{"formula": "quartz (silicon(IV) oxide)", "sg": "P3_221, No. 154", "case": "pair made of silicon-site gallium and oxygen-site nitrogen, charge 0, spin 1, about C1 symmetry, nucleus: O with 2 Si at 1.59 to 1.62 Å, 2.67 Å from the atom with the most spin", "xc": "HSE06 hybrid DFT", "net p spin on the atom (in its PAW sphere) [electrons]": 0.033}
{"formula": "HfSiO4", "sg": "I41/amd", "case": "vacancy of O, charge -3, spin 1/2, about Cs symmetry, nucleus: O with 1 Si at 1.78 Å and 2 Hf at 2.05 to 2.17 Å, 3.79 Å from the atom with the most spin, mean of 2 alike", "xc": "HSE06 hybrid DFT", "remark": "the state is in doubt", "net p spin on the atom (in its PAW sphere) [electrons]": 0.006}
{"formula": "monoclinic hafnium(IV) oxide", "case": "interstitial boron, charge 0, spin 1/2, about C1 symmetry, nucleus: O with 3 Hf at 2.01 to 2.11 Å, 2.63 Å from the atom with the most spin", "xc": "HSE06 hybrid DFT", "remark": "this charge is never the stable one", "net p spin on the atom (in its PAW sphere) [electrons]": 0.014}
{"formula": "wurtzite zinc monoxide", "case": "oxygen–zinc divacancy, charge +2, spin 1, about Cs symmetry, nucleus: O with 3 Zn at 2.00 to 2.01 Å, with the most spin, mean of 2 alike", "xc": "HSE06 hybrid DFT", "net p spin on the atom (in its PAW sphere) [electrons]": 0.674}
{"formula": "wurtzite aluminium nitride", "case": "pair made of an aluminum vacancy defect and interstitial hydrogen, charge -1, spin 1/2, about Cs symmetry, nucleus: N with 3 Al at 1.87 Å, with the most spin", "xc": "HSE06 hybrid DFT", "net p spin on the atom (in its PAW sphere) [electrons]": 0.492}
{"formula": "α-aluminum(III) oxide", "sg": "R-3c, No. 167", "case": "aluminum-site carbon, charge 0, spin 1/2, about C3 symmetry, nucleus: O with 1 C at 1.40 Å and 3 Al at 1.95 to 2.19 Å, 1.4 Å from the atom with the most spin, mean of 3 alike", "xc": "HSE06 hybrid DFT", "net p spin on the atom (in its PAW sphere) [electrons]": 0.033}
{"formula": "wurtzite gallium mononitride", "case": "pair made of a gallium vacancy defect and interstitial hydrogen, charge 0, spin 1, about Cs symmetry, nucleus: N with 3 Ga at 1.93 to 1.94 Å, with the most spin, mean of 2 alike", "xc": "HSE06 hybrid DFT", "net p spin on the atom (in its PAW sphere) [electrons]": 0.530}
{"formula": "monoclinic zirconium(IV) oxide", "case": "oxygen-site arsenic, charge 0, spin 1/2, on the O site with 3 Zr at a mean 2.09 Å, about C1 symmetry, nucleus: O with 3 Zr at 2.03 to 2.29 Å, 2.62 Å from the atom with the most spin", "xc": "HSE06 hybrid DFT", "remark": "this charge is never the stable one", "net p spin on the atom (in its PAW sphere) [electrons]": 0.058}
{"formula": "rutile titanium(IV) oxide", "sg": "P4_2/mnm, No. 136", "case": "titanium-site aluminum, charge +1, spin 1, about Cs symmetry, nucleus: O with 3 Ti at 1.95 to 1.96 Å, 2.73 Å from the atom with the most spin, mean of 4 alike", "xc": "HSE06 hybrid DFT", "net p spin on the atom (in its PAW sphere) [electrons]": 0.018}
{"formula": "InGaZnO4", "sg": "P2/m", "case": "Al on Ga's site next to a vacancy of Ga, Ga and Zn ordered in rows, charge -2, spin 1/2, about Cs symmetry, nucleus: O with 1 Al at 1.91 Å and 3 In at 2.21 to 2.24 Å, 2.61 Å from the atom with the most spin", "xc": "HSE06 hybrid DFT", "net p spin on the atom (in its PAW sphere) [electrons]": 0.036}
{"formula": "beta-Ga2O3", "sg": "C2/m", "case": "interstitial N, charge 0, spin 1/2, about C1 symmetry, nucleus: O with 3 Ga at 1.83 to 1.94 Å, 2.88 Å from the atom with the most spin", "xc": "HSE06 hybrid DFT", "net p spin on the atom (in its PAW sphere) [electrons]": 0.009}
{"formula": "sinoite (disilicon dinitride oxide)", "case": "interstitial hydrogen, charge 0, spin 1/2, about Cs symmetry, nucleus: N with 3 Si at 1.72 to 1.73 Å, 2.55 Å from the atom with the most spin, mean of 2 alike", "xc": "HSE06 hybrid DFT", "remark": "this charge is never the stable one", "net p spin on the atom (in its PAW sphere) [electrons]": 0.021}
{"formula": "bixbyite diindium trioxide", "case": "pair made of indium-site magnesium and an indium vacancy defect, charge 0, spin 1, on the In site with 6 O at a mean 2.18 Å and the In site with 6 O at a mean 2.19 Å, about C1 symmetry, nucleus: O with 1 O at 1.21 Å, 1.21 Å from the atom with the most spin", "xc": "HSE06 hybrid DFT", "net p spin on the atom (in its PAW sphere) [electrons]": 0.782}
{"formula": "β-trisilicon tetranitride", "sg": "P6_3/m, No. 176", "case": "interstitial iron, charge 0, spin 1, about S6 symmetry, nucleus: N with 3 Si at 1.74 to 1.75 Å, 2.48 Å from the atom with the most spin, mean of 6 alike", "xc": "HSE06 hybrid DFT", "net p spin on the atom (in its PAW sphere) [electrons]": 0.006}
{"formula": "hexagonal boron nitride", "case": "nitrogen-site oxygen, at the measured lattice, charge 0, spin 1/2, about Cs symmetry, nucleus: N with 3 B at 1.44 Å, 3.16 Å from the atom with the most spin", "xc": "HSE06 hybrid DFT", "net p spin on the atom (in its PAW sphere) [electrons]": 0.016}
{"formula": "hafnium zirconate (HfZrO4)", "sg": "Pc, No. 7", "case": "hafnium-site germanium, polar orthorhombic phase, Hf and Zr in alternate (001) planes, charge +1, spin 1/2, about C1 symmetry, nucleus: O with 1 Ge at 1.98 Å, 1 Hf at 2.09 Å and 1 Zr at 2.24 Å, 2.32 Å from the atom with the most spin", "xc": "HSE06 hybrid DFT", "net p spin on the atom (in its PAW sphere) [electrons]": 0.223}